compound  symmetry  case  theory  remark  result
CuAu-I ordered InGaAs₂  -  vacant In site, total magnetic moment 2 μB for q = -1 and 1 μB for q = -2  HISS  such values missed their lab check  Franck–Condon shift d_FC in charge state -1, from the geometry of charge state -2 0.20 eV; S (q = -1, from the q = -2 geometry) 18; accepting-mode phonon energy ħΩ for charge state -1, along the -1/-2 configuration coordinate 11 meV; Franck–Condon shift d_FC in charge state -2, from the geometry of charge state -1 0.34 eV; S (q = -2, from the q = -1 geometry) 27; accepting-mode phonon energy ħΩ for charge state -2, along the -1/-2 configuration coordinate 12 meV
P21/c-phase Hf₀.₅Zr₀.₅O₂ doped with germanium (3.12% of cations) and containing uncompensated oxygen vacancies (1.56% of oxygen sites)  -  zero pressure, one Zr₁₆Hf₁₅GeO₆₃ SQS  r2SCAN+rVV10  not checked against measurements  min(a_pc, b_pc, c_pc) 5.104 Å; intermediate edge length of the pseudocubic cell 5.215 Å; longest cell edge in the pseudocubic setting 5.281 Å
unsupported (111) nanosheet comprising 3 cationic layers of m-ZrO₂ (P21/c)  -  after in-plane lattice relaxation, areas referred to the as-cut slab, bare surfaces  r2SCAN+rVV10  not checked against measurements; the k-mesh can miss a band edge  E_vac − E_CBM(bulk) averaged over both faces 3.09 eV
one adsorbed Ag atom on the bare (10-10) surface of AlN  -  -  HSE06+D3(BJ)//r2SCAN+rVV10  the same calculation in r2SCAN+rVV10 missed its lab check on metal adatoms  adatom adsorption energy E_ads (gas-phase atom as zero, negative if bound) -1.564 eV
α-Al2O3  R-3c  interstitial Cr  r2SCAN with HSE06 band edges  a lower state may be missing; the guest may have taken a host atom's site; less sure for a partly filled d or f shell; an unsure finite-size correction; the carriers may be the host's own; a charge may not be stable; the host's gap may be too narrow  E(4+/3+) - E_VBM 0.86 eV; E_CBM - E(4+/3+) 7.25 eV
NH₃(ads) → NH₂(ads) + H(ads) on Mo(110) at a N(CH₃)₂ precoverage of 2.7 nm⁻²  -  surface cell area 1.12 nm²  harmonic transition-state theory on optB88-vdW//rev-vdW-DF2  the same calculation in rev-vdW-DF2 missed its lab check on clean surfaces' barriers; any barrier to entering the layer is left out  log10 of the reactive sticking probability at 300 °C, assuming no blocking by the layer -0.3
the gas-phase reaction SbMe2(OSiMe3) → SbMe2 + OSiMe3  -  -  CCSD(T)//PBE0-D3(BJ)  not checked against measurements  bond dissociation enthalpy, ΔH_298 369.5 kJ mol⁻¹
(0001)-oriented β-Si₃N₄ with 6.0 NH₂ and 6.0 NH surface species per nm²  -  band of the torsion of CH3 bonded to N (mixed with the rock of CH3 bonded to N; the higher in wavenumber of 2 such; 2 modes per cell) at the reacting site after the step N-H* + HfCp(NMe2)3 → N-Hf(C5H5)(NMe2)2* + HNMe2, cell area 1.5 nm²  r2SCAN+rVV10  such values missed their lab check in r2SCAN+rVV10; the product may have lower forms; less sure, as it couples to atoms that were held  lowest harmonic frequency in the band 353 1/cm; ω_harm (highest mode of the band) 365 1/cm; harmonic wavenumber for polarization perpendicular to the surface 355 1/cm; infrared absorption wavenumber (harmonic approx., in-plane field) 364 1/cm
a-In–Ga–Zn–O with cation ratio In:Ga:Zn = 2:1:2  -  Zn atom (bonded to 4 O at 1.96 to 2.04 Å), quenched, defect-free, sample ID 3  LAK on r2SCAN geometries  such values missed their lab check; a learned potential made the glass  C_Q (e²qQ/h) of ⁶⁷Zn 11.0 MHz
adsorbed Au cluster of size n = 6 on Ti(0001)  -  lowest total energy among the structures sampled, no cluster-surface reaction  RPBE  the same calculation in r2SCAN+rVV10 missed its lab check; the slab's magnetism may be an artefact  cluster binding energy per atom vs. separated adatoms on the surface (positive = bound) -0.04 eV; dissociation energy for loss of one atom as an isolated adatom -0.01 eV; E_form per atom (vs. bulk metal) -1.15 eV; average binding energy per atom of the supported cluster, free-atom reference (positive = bound) 3.61 eV; energy to split into supported clusters of 4 and 2 atoms -0.21 eV; energy to split into supported clusters of 3 and 3 atoms -0.10 eV
borophosphosilicate glass (Si₂₈B₆P₄O₇₅, B:P:Si = 3:2:14)  -  reaction B-O + H2 → B-H + H-O of one molecule with one B-O bond, for one 1.35 Å B–O bond chosen for a low-energy transition state, attacked B bonded to 3 O, leaving O bonded to 1 B and 1 Si with a bond angle of 134°  r2SCAN+rVV10  the glass is a bond-switching model; the attacked bond doesn't fully break  zero-point energy correction to the reaction energy (relative to the free gas and the empty glass) 0.23 eV
OH/H-terminated GaN(10-10) (one OH on each surface Ga, one H on each surface N)  -  band of the Ga-O stretch of OH bonded to Ga (mixed with the antisymmetric Ga-N stretch of NH bonded to three Ga; skeletal bend at NH bonded to three Ga; 6 modes per cell), cell area 1.0 nm²  GGA-PBEsol  -  harmonic freq. (intensity-weighted avg.) 622 1/cm
a-HfO₂ with a surface OH coverage of 6.7 per nm²  -  reaction O-H* + Hf(NMe2)4 → O-Hf(NMe2)3* + HNMe2 (Hf(NMe2)4 = tetrakis(dimethylamido)hafnium) at a full inhibitor layer of ethanol (bound by EtOH + OH* → C2H5O* + H2O; 5.9 per nm²), less one molecule per cell,, cell footprint 1.19 nm², gas pressure set to 10 Pa  transition-state theory on rev-vdW-DF2//r2SCAN+rVV10  not checked against measurements; an unconfirmed saddle; one patch of a glass that a learned potential made; the separated products may be too high; with estimated vibrations  log10 of the net rate per site in s⁻¹ at 150 °C, ignoring competing reactions -11.8; log10 of the net rate per site in s⁻¹ at 250 °C, ignoring competing reactions -10.6; log10 of the net rate per site in s⁻¹ at 350 °C, ignoring competing reactions -10.0
H + Ba system (two neutral atoms in free space)  -  ΔE = E_pair − ΣE_atom, lowest electronic state identified  scalar-relativistic ωB97M-V  not checked against measurements  pair interaction energy at an interatomic distance of 0.6 Å 92.66 eV; pair interaction energy at an interatomic distance of 0.7 Å 58.43 eV; pair interaction energy at an interatomic distance of 0.8 Å 37.31 eV; pair interaction energy at an interatomic distance of 0.9 Å 24.10 eV; pair interaction energy at an interatomic distance of 1 Å 15.70 eV; pair interaction energy at an interatomic distance of 1.1 Å 10.23 eV
reaction Ir(C2H4)2(Cp)* → Ir(C2H4)(Cp)* + C2H4* on Ir(111)  -  -  RPBE//rev-vdW-DF2  this method puts whole depositions too far uphill  Δ_rE for separately adsorbed species -1.52 eV
amorphous In-Ga-Zn oxide (In:Ga:Zn = 1:1:2)  -  O atom (bonded to 1 In and 2 Ga; 2.67 Å from the defect) at an O vacancy holding one H (charge -1; as H on metal; the missing O was bonded to 2 Ga and 1 Zn; nearest metals In at 1.8 Å, Zn at 2.1 Å, Ga at 2.7 Å, In at 3.0 Å and Ga at 3.1 Å)  LAK on r2SCAN geometries  such values missed their lab check; a learned potential made the glass; it may ionize in a larger cell; metals trap two of the electrons, and in HSE06 such forms are almost never as stable as charge +1  NQCC C_Q for ¹⁷O 5.48 MHz
gas-phase reaction Mo(CO)5(PF3) → Mo(CO)4(PF3) + CO  -  -  PBE0-D3(BJ)  this method missed its lab check  bond dissociation enthalpy, ΔH_298 174.4 kJ mol⁻¹; ΔS of reaction at T = 298 K and p = 1 bar 142 J/(mol K)
Ru(0001), with a quarter layer of O in hcp hollows (2×2)  -  surface O atom (bonded to 3 Ru, and to Zr of the adsorbate; 0.1 Å above the adsorbate-free surface's top heavy atom) beside intact adsorbed ZrCp(NMe2)3, coverage 0.99 per nm²  r2SCAN ΔSCF on r2SCAN+rVV10 geometries  its lab check passed, but had no case like this  oxygen 1s electron binding energy below the Fermi level after calibration against a single experimental peak 530.58 eV
CuAl  C2/m  Ru on Al's site, the 4i Al site whose nearest neighbor is Cu at 2.43 Å, cell with β = 125°  r²SCAN  not checked against measurements  E_f − E_f,min for Ru sites, Cu-rich limit bounded by zero native defect formation energy 1.77 eV; E_f − E_f,min for Ru sites, Al-rich limit bounded by zero native defect formation energy 2.68 eV; relative formation energy of Ru (most stable site = 0) at chemical potentials midway between the two limits 2.22 eV
t-Hf₀.₅Zr₀.₅O₂:Ho (P42/nmc) with 6.25% Ho on the cation sublattice and 1.56% charge-compensating V_O on the O sublattice  -  zero pressure, one Hf₁₅Zr₁₅Ho₂O₆₃ SQS  r2SCAN+rVV10  not checked against measurements  K_VRH 200 GPa; VRH shear modulus 72 GPa
a-InGaZnO₄ model prepared by cooling at 3 K/ps  -  O atom (bonded to 3 In; 3.10 Å from the defect) at an O vacancy holding one H (charge -1; as H on metal; the missing O was bonded to 1 In and 2 Ga; nearest metals Ga at 1.6 Å, In at 1.6 Å, Ga at 2.2 Å, In at 3.1 Å and Ga at 3.6 Å)  r²SCAN  not checked against measurements; a learned potential made the glass; metals trap two of the electrons, and in HSE06 such forms are almost never as stable as charge +1; without the cell's charged background, about 0.2 eV higher per unit of positive charge; with the core hole its sign may differ  initial-state oxygen 1s core-electron binding energy minus its mean value in the film without defects -0.77 eV; O 1s binding energy shift in the initial-state approximation, relative to the same atom without the defect -0.07 eV
reaction of HF with SiF₂(NH₂)₂ in water to give NH₃ and SiF₃(NH₂)  -  1 M undissociated species in pure water, implicit solvent only  DLPNO-CCSD(T)/CBS//B3LYP-D4 plus ωB97M-V/SMD solvation  checked against only a few measurements; the continuum hydrates HF too weakly  Δ_rG(25 °C) -66.0 kJ mol⁻¹
electron-induced heterolytic dissociation W(CO)₄(NH₃) → W(CO)₃(NH₃)⁻ + CO⁺ in the gas phase  -  -  PBE0-D3(BJ)//ωB97X-D3(BJ)  not checked against measurements  thermodynamic threshold energy at 0 K 14.89 eV
gas-phase reaction Ta(OEt)5 → Ta(OEt)4 + OEt  -  -  r2SCAN-D4//PBE0-D3(BJ)  not checked against measurements  bond dissociation enthalpy, ΔH_298 415.9 kJ mol⁻¹
aqueous reaction in which HF breaks the Ge-Ge bond of the Ge model cluster Ge(OH)₃-GeH₃  -  3 additional explicit water molecules, 1 M etchant, associative mechanism  ωB97M-V/SMD//B3LYP-D4  this method missed its lab check  complexation free energy at 25 °C (reactant complex minus separated reactants) 21.9 kJ mol⁻¹; Gibbs free energy of the first intermediate (adduct) relative to the separated reactants at 25 °C 50.5 kJ mol⁻¹; Gibbs energy of the 2nd intermediate with respect to the infinitely separated reactants at 25 °C (bond ruptured, new group attached to the centre) 155.8 kJ mol⁻¹; Gibbs free energy change from the separated reactants to the product complex at 25 °C 19.3 kJ mol⁻¹
wz-Al₀.₆₇Sc₀.₃₃N:Ca,Hf with 2.08% Ca and 2.08% Hf as percentages of all cation sites  -  zero stress, single Al₃₀Sc₁₆HfCaN₄₈ SQS, lowest-energy unconstrained switching path found, 48 f.u. reversed  r2SCAN+rVV10  not checked against measurements; its saddle is one of uniform reversal  polarization switching barrier 69.0 meV per formula unit
the reaction Ta(CH3)3Cl2* + AlH2* → Ta(CH3)3Cl* + AlH2Cl* on Al-terminated Al3Ta(110)  -  -  harmonic transition-state theory on RPBE//rev-vdW-DF2  the path may rise further; only an estimate, as no saddle converged  log₁₀(k_−1/s⁻¹), reverse step, per site with θ = 1 for each reacting adsorbate, T = 300 °C -3.2
initially bare InP(110), after adsorbing 12.2 F per nm²  -  reaction HF(g) → F(surface) + 1/2 H2(g), 1.47 nm² cell  r2SCAN+rVV10  this method missed its lab check on metals; a rebuilt layer, which a real surface needn't reach  mean reaction energy between zero coverage and this coverage -0.73 eV
β-Ga₂O₃  C2/m  C-for-O substitution neighboring a C-for-O substitution, charge -2, on the O site with 3 Ga at 1.84 to 1.94 Å, atom: O with 4 Ga at 1.89 to 2.28 Å, 2.8 Å from the defect  r²SCAN  -  ground-state Bader charge of O -1.32 e; Bader charge difference Δq of O (defective minus pristine crystal) -0.01 e
one additional Cl atom incorporated in an amorphous Ru₅₀Ta₅₀ matrix  -  mean value for the set of cells  r²SCAN  not checked against measurements; an unconverged hop may be higher; a learned potential made the glass  zero-point correction to the activation energy of permeation (from Cl2 gas) 0.02 eV
gas-phase dissociation Mo(NCMe)2 → Mo(NCMe) + MeCN  -  NCMe: acetonitrile  r2SCAN-D4//ωB97X-D3(BJ)  not checked against measurements; an electronic state is unsure  bond dissociation energy (BDE) at 0 K 0.39 eV
gaseous HfI4  -  name: hafnium tetraiodide  binary-encounter-Bethe (BEB) theory on Hartree-Fock orbitals with an ωB97M-V threshold  not checked against measurements; Hartree-Fock's electronic state may differ from DFT's  70 eV total electron ionisation (EI) cross-section 23.7 Å²; 100 eV total electron ionisation (EI) cross-section 21.6 Å²; 200 eV total electron ionisation (EI) cross-section 15.8 Å²; 500 eV total electron ionisation (EI) cross-section 8.67 Å²; 1000 eV total electron ionisation (EI) cross-section 5.12 Å²